First-principles data

We ran r²SCAN+SOC on orthorhombic molybdenum bismuth oxide MoBiO4 (space group Pnc2, orthorhombic) and found that its density of electronic states g(E) within roughly 0.4 eV on either side of the Fermi level is 0.169 states/eV per atom, its largest on-site spin moment is 0.788 μB and its largest single-atom μ_orb (magnitude) is 0.020 μB.
When the (0001) face of hexagonal barium ruthenium nitride Ba3RuN3 (space group P63/m, hexagonal) (5.5-Å-thick slab) is calculated with LDA, the work function is 1.28 eV.
We ran r²SCAN on a neutral Os vacancy in BaOsO3 (space group Pm-3m) (35-atom cell) and found that its average outward movement of the atoms coordinating the defect site is 0.198 Å and its maximum change in position of a host atom is 0.200 Å.
We ran PBEsol+SOC on the (100) face of tetragonal intermetallic SrPt2CuGa (space group I-4m2, tetragonal) (4.2-Å-thick slab) and found that its γ_surf is 1.15 J/m².
When a neutral sulfur vacancy (V_S) (site 2 of 4) in monoclinic manganese disulfide (space group Pm, monoclinic) (24-atom supercell, Mn-rich conditions) is calculated with r²SCAN+rVV10 (remark: doubtful: it includes the strain energy of another functional's geometry), the energy of formation is 0.19 eV.
We ran r²SCAN on S substituting for O in ScOF (space group P41212) (1 in 16) and found that its substitution energy is 4.17 eV.
We ran r²SCAN+D3(BJ) on ScSbSe3 (space group P21/m) and found that its ΔH_f is -1.12 eV atom⁻¹.
We ran r²SCAN on the (10-10) face of hexagonal intermetallic ScPd2Ga (space group P63/mmc, hexagonal) (7.4-Å-thick slab) and found that its average nearest-neighbor distance is 2.570 Å, its film thickness measured between the outermost atomic centers is 6.005 Å and its shortest interatomic distance is 2.501 Å.